Relaxed structures from a DFT study of the reaction Si-O-H* + SiH(NMe2)3 → Si-O-SiH(NMe2)2* + HNMe2 (next cycle's ligand exchange; following O-H* + SiCl4 → O-SiCl3* + HCl and then O-SiCl3* + H2O → O-SiCl2(OH)* + HCl and then O-SiCl2(OH)* + H2O → O-SiCl(OH)2* + HCl and then O-SiCl(OH)2* + H2O → O-Si(OH)3* + HCl; the grafted Si is bonded to one O of the surface) on α-cristobalite SiO2(101) with 4.9 single silanols per nm²

They can include metastable forms, forms that only their symmetry keeps from distorting, and reference structures, such as a clean host or a free molecule. Many lattices were held, and may come from another functional. Learned potentials proposed many of the starting structures, and made any amorphous part.

A slab (4 C, 30 H, 2 N, 67 O and 34 Si atoms), relaxed in r2SCAN+rVV10 with the first 40 atoms held:
137
Lattice="12.8567 0 0 -2.0524 12.6918 0 0 0 27.5" pbc="T T F"
H 7.08 2.814 6
H 3.353 5.987 6
H -0.375 9.16 6
H 8.755 12.333 6
H 1.73 0.184 6.474
H 10.859 3.357 6.474
H 7.132 6.53 6.474
H 3.405 9.703 6.474
O 5.86 1.102 7.332
O 2.133 4.275 7.332
O 11.262 7.448 7.332
O 7.535 10.621 7.332
Si 6.589 2.542 7.355
Si 2.862 5.715 7.355
Si -0.866 8.888 7.355
Si 8.264 12.061 7.355
Si 2.254 0.294 7.843
O 9.266 0.518 7.774
Si 11.383 3.467 7.843
O 5.539 3.691 7.774
Si 7.656 6.64 7.843
O 1.812 6.864 7.774
Si 3.929 9.813 7.843
O 10.942 10.037 7.774
O 0 2.816 7.898
O 9.129 5.989 7.898
O 5.402 9.162 7.898
O 1.675 12.335 7.898
Si 5.232 0.017 8.345
O 2.383 1.84 8.29
Si 1.505 3.19 8.345
O 11.512 5.013 8.29
Si 10.634 6.363 8.345
O 7.785 8.186 8.29
Si 6.907 9.536 8.345
O 4.058 11.358 8.29
O 7.806 2.577 8.414
O 4.078 5.75 8.414
O 0.351 8.923 8.414
O 9.48 12.096 8.414
Si 9.103 1.719 8.849
O 10.41 2.67 8.867
Si 5.381 4.894 8.85
O 6.681 5.852 8.864
Si 1.65 8.063 8.856
O 2.953 9.021 8.868
Si 10.774 11.24 8.851
O -0.77 12.184 8.869
O 5.24 0.619 9.845
O 1.565 3.806 9.833
O 10.687 7.01 9.821
O 6.932 10.185 9.824
O 8.874 1.146 10.341
O 10.507 10.689 10.345
O 5.217 4.323 10.35
O 1.46 7.481 10.354
O 9.303 5.263 11.192
O 5.5 8.491 11.212
Si 4.64 0.402 11.327
O 0.195 2.08 11.259
Si 0.941 3.517 11.29
Si 10.047 6.699 11.261
Si 6.296 9.899 11.273
O 1.815 11.67 11.381
O -0.12 4.699 11.607
O 8.989 7.863 11.625
O 3.643 1.612 11.689
O 5.277 11.085 11.677
Si 9.451 1.313 11.844
O 10.918 0.662 11.948
Si 5.731 4.536 11.872
Si 1.949 7.651 11.89
O -0.326 10.174 11.916
Si 11.055 10.823 11.859
O 7.206 3.915 12.093
O 3.438 7.062 12.097
O 9.58 2.867 12.27
Si 8.758 4.254 12.345
O 5.85 6.103 12.256
O 2.034 9.208 12.315
O 5.854 0.441 12.402
Si 12.431 1.072 12.373
O 2.095 3.584 12.418
O 11.209 6.712 12.388
Si 4.978 7.457 12.352
O 7.472 9.886 12.385
Si 1.168 10.57 12.375
O -1.67 12.354 12.364
Si -0.341 5.823 12.748
O 8.448 0.527 12.845
Si 3.433 2.761 12.826
O 4.698 3.773 12.838
O 0.93 6.824 12.842
Si 8.776 9.004 12.753
O 10.062 9.982 12.831
Si 5.103 12.255 12.779
O 12.511 1.848 13.784
O 8.982 4.967 13.799
O 5.165 8.166 13.813
O 1.155 11.128 13.875
H 9.893 4.935 14.13
H -0.425 4.147 14.211
O -0.686 5.08 14.16
H 6.062 8.133 14.175
O 8.438 8.302 14.186
O 3.194 2.154 14.291
H 8.722 7.385 14.291
H 4.88 10.657 14.341
O 4.836 11.618 14.262
H 12.554 1.328 14.657
H 3.838 1.546 14.702
H 9.021 12.145 14.79
H 10.588 11.363 15.047
H 3.385 12.476 15.202
Si 1.346 11.633 15.395
O 4.555 0.088 15.483
C 9.795 11.927 15.536
H 1.012 2.895 15.66
O -0.039 12.297 15.862
H 10.532 1.495 16.004
N 12.379 0.492 16.084
H 1.47 9.518 16.131
O 1.813 10.391 16.333
H 9.34 11.3 16.316
H 2.385 3.585 16.505
C 11.314 1.261 16.736
C 1.403 3.122 16.653
Si 1.048 0.371 16.932
H 11.711 2.197 17.133
H 0.746 3.856 17.141
N 1.512 1.912 17.451
H 10.848 0.702 17.559
H -1.087 12.212 18.142
H 3.203 2.484 18.584
C 2.174 2.129 18.725
H 2.209 1.203 19.303
H 1.637 2.881 19.32

A slab (4 C, 30 H, 2 N, 67 O and 34 Si atoms), relaxed in r2SCAN+rVV10 with the first 40 atoms held:
137
Lattice="12.8567 0 0 -2.0524 12.6918 0 0 0 27.5" pbc="T T F"
H 7.08 2.814 6
H 3.353 5.987 6
H -0.375 9.16 6
H 8.755 12.333 6
H 1.73 0.184 6.474
H 10.859 3.357 6.474
H 7.132 6.53 6.474
H 3.405 9.703 6.474
O 5.86 1.102 7.332
O 2.133 4.275 7.332
O 11.262 7.448 7.332
O 7.535 10.621 7.332
Si 6.589 2.542 7.355
Si 2.862 5.715 7.355
Si -0.866 8.888 7.355
Si 8.264 12.061 7.355
Si 2.254 0.294 7.843
O 9.266 0.518 7.774
Si 11.383 3.467 7.843
O 5.539 3.691 7.774
Si 7.656 6.64 7.843
O 1.812 6.864 7.774
Si 3.929 9.813 7.843
O 10.942 10.037 7.774
O 0 2.816 7.898
O 9.129 5.989 7.898
O 5.402 9.162 7.898
O 1.675 12.335 7.898
Si 5.232 0.017 8.345
O 2.383 1.84 8.29
Si 1.505 3.19 8.345
O 11.512 5.013 8.29
Si 10.634 6.363 8.345
O 7.785 8.186 8.29
Si 6.907 9.536 8.345
O 4.058 11.358 8.29
O 7.806 2.577 8.414
O 4.078 5.75 8.414
O 0.351 8.923 8.414
O 9.48 12.096 8.414
Si 9.103 1.719 8.849
O 10.41 2.67 8.868
Si 5.381 4.894 8.851
O 6.681 5.852 8.864
Si 1.65 8.064 8.856
O 2.954 9.021 8.868
Si 10.774 11.24 8.85
O -0.77 12.184 8.87
O 5.243 0.621 9.844
O 1.565 3.806 9.834
O 10.687 7.009 9.821
O 6.934 10.184 9.825
O 8.87 1.145 10.339
O 10.51 10.684 10.343
O 5.216 4.322 10.35
O 1.46 7.482 10.355
O 9.303 5.262 11.196
O 5.506 8.487 11.214
Si 4.642 0.398 11.325
O 0.193 2.081 11.256
Si 0.941 3.516 11.292
Si 10.047 6.699 11.262
Si 6.299 9.896 11.274
O 1.817 11.666 11.372
O -0.117 4.7 11.611
O 8.989 7.862 11.628
O 3.642 1.607 11.687
O 5.277 11.08 11.677
Si 9.451 1.311 11.84
O 10.917 0.657 11.937
Si 5.731 4.53 11.872
Si 1.952 7.652 11.889
O -0.322 10.172 11.919
Si 11.058 10.82 11.858
O 7.206 3.91 12.092
O 3.44 7.061 12.095
O 9.582 2.864 12.267
Si 8.758 4.25 12.346
O 5.85 6.097 12.259
O 2.039 9.208 12.317
O 5.854 0.435 12.401
Si 12.429 1.068 12.365
O 2.095 3.577 12.42
O 11.211 6.716 12.387
Si 4.981 7.452 12.353
O 7.475 9.887 12.386
Si 1.173 10.57 12.372
O -1.668 12.353 12.356
Si -0.34 5.827 12.75
O 8.45 0.526 12.843
Si 3.433 2.753 12.826
O 4.698 3.767 12.838
O 0.932 6.827 12.843
Si 8.778 9.004 12.755
O 10.066 9.982 12.831
Si 5.106 12.252 12.777
O 12.502 1.838 13.78
O 8.979 4.959 13.802
O 5.163 8.16 13.815
O 1.165 11.14 13.868
H 9.889 4.926 14.136
H -0.421 4.162 14.222
O -0.687 5.092 14.165
H 6.06 8.13 14.178
O 8.439 8.306 14.188
O 3.198 2.142 14.29
H 8.73 7.392 14.299
H 4.876 10.656 14.344
O 4.848 11.618 14.263
H 12.569 1.316 14.65
H 3.852 1.542 14.699
H 9.091 12.103 14.799
H 10.681 11.36 15.044
H 3.421 12.488 15.187
Si 1.395 11.625 15.39
O 4.589 0.095 15.471
C 9.878 11.906 15.539
H 0.851 2.921 15.609
O 0.016 12.26 15.907
H 10.57 1.455 16.011
N 12.436 0.484 16.079
H 1.578 9.499 16.084
H 2.306 3.646 16.27
O 1.911 10.375 16.292
H 9.446 11.27 16.324
C 1.355 3.174 16.542
C 11.356 1.228 16.74
Si 1.109 0.411 16.922
H 11.735 2.166 17.147
H 0.749 3.908 17.093
N 1.573 1.982 17.343
H 10.902 0.65 17.557
H 3.402 2.578 18.22
H -1.018 12.323 18.18
C 2.4 2.232 18.509
H 2.513 1.324 19.105
H 1.949 3.003 19.149

A slab (4 C, 30 H, 2 N, 67 O and 34 Si atoms), relaxed in r2SCAN+rVV10 with the first 40 atoms held:
137
Lattice="12.8567 0 0 -2.0524 12.6918 0 0 0 27.5" pbc="T T F"
H 7.08 2.814 6
H 3.353 5.987 6
H -0.375 9.16 6
H 8.755 12.333 6
H 1.73 0.184 6.474
H 10.859 3.357 6.474
H 7.132 6.53 6.474
H 3.405 9.703 6.474
O 5.86 1.102 7.332
O 2.133 4.275 7.332
O 11.262 7.448 7.332
O 7.535 10.621 7.332
Si 6.589 2.542 7.355
Si 2.862 5.715 7.355
Si -0.866 8.888 7.355
Si 8.264 12.061 7.355
Si 2.254 0.294 7.843
O 9.266 0.518 7.774
Si 11.383 3.467 7.843
O 5.539 3.691 7.774
Si 7.656 6.64 7.843
O 1.812 6.864 7.774
Si 3.929 9.813 7.843
O 10.942 10.037 7.774
O 0 2.816 7.898
O 9.129 5.989 7.898
O 5.402 9.162 7.898
O 1.675 12.335 7.898
Si 5.232 0.017 8.345
O 2.383 1.84 8.29
Si 1.505 3.19 8.345
O 11.512 5.013 8.29
Si 10.634 6.363 8.345
O 7.785 8.186 8.29
Si 6.907 9.536 8.345
O 4.058 11.358 8.29
O 7.806 2.577 8.414
O 4.078 5.75 8.414
O 0.351 8.923 8.414
O 9.48 12.096 8.414
Si 9.111 1.722 8.848
Si 1.645 8.064 8.848
Si 10.775 11.239 8.844
O 10.41 2.68 8.864
Si 5.378 4.892 8.857
O 6.68 5.849 8.866
O 2.954 9.014 8.871
O -0.771 12.186 8.869
O 5.271 0.63 9.841
O 1.553 3.822 9.828
O 10.687 7.013 9.818
O 6.897 10.143 9.848
O 8.957 1.143 10.344
O 1.4 7.476 10.334
O 10.509 10.661 10.324
O 5.197 4.32 10.359
O 0.202 2.054 11.218
O 9.25 5.289 11.168
O 1.85 11.579 11.229
Si 4.653 0.327 11.302
Si 0.931 3.5 11.277
Si 10.027 6.707 11.251
O 5.518 8.461 11.326
Si 6.304 9.882 11.329
O -0.135 4.659 11.646
O 8.987 7.878 11.622
O 3.606 1.495 11.688
Si 11.085 10.787 11.827
O 5.303 11.076 11.754
Si 9.48 1.359 11.862
Si 5.7 4.477 11.894
Si 1.923 7.604 11.855
O -0.298 10.129 11.86
O 3.4 6.973 11.98
O 10.945 0.724 12.094
O 7.191 3.889 12.088
O 9.606 2.923 12.247
Si 8.734 4.278 12.331
O 5.783 6.034 12.333
O 2.056 9.153 12.316
Si 1.204 10.531 12.279
O -1.612 12.328 12.287
O 5.811 0.343 12.43
Si 12.501 1.042 12.364
O 2.098 3.529 12.394
O 11.189 6.69 12.377
Si 4.906 7.388 12.375
O 7.495 9.876 12.42
O 8.423 0.618 12.815
Si 3.403 2.658 12.804
O 4.694 3.637 12.839
Si -0.366 5.812 12.758
O 0.917 6.797 12.832
Si 8.806 9.001 12.777
O 10.084 9.99 12.809
Si 5.137 12.274 12.84
O 1.251 11.21 13.735
O -0.132 1.739 13.822
O 8.941 5.005 13.779
O 4.857 8.035 13.874
H 9.836 4.945 14.145
H 0.77 1.689 14.176
O -0.724 5.126 14.193
O 8.548 8.292 14.214
O 3.032 2.036 14.253
H 8.742 7.347 14.27
H 5.696 8.219 14.312
H -0.373 4.241 14.351
O 5.068 11.78 14.374
H 4.512 11.014 14.627
H 3.591 1.37 14.691
H 3.226 9.262 14.734
H -0.957 9.716 14.659
H 10.246 11.437 14.963
O 3.192 10.099 15.217
Si 1.882 11.089 15.224
H 5.435 0.002 15.454
O 2.44 12.566 15.641
C 9.984 11.48 16.022
Si -0.693 9.792 16.114
H 8.925 11.2 16.117
O 0.752 10.603 16.246
H 0.964 6.861 16.268
H 11.322 6.563 16.371
H 10.086 12.521 16.359
N 10.827 10.582 16.79
H 10.339 7.928 16.949
N -0.453 8.306 16.911
H 1.645 8.366 16.937
C 0.832 7.645 17.031
C 11.283 7.397 17.088
H 0.924 7.165 18.014
H 11.288 6.967 18.099
C 10.53 10.58 18.208
H 9.494 10.258 18.388
H 10.648 11.581 18.646
H 11.198 9.894 18.733
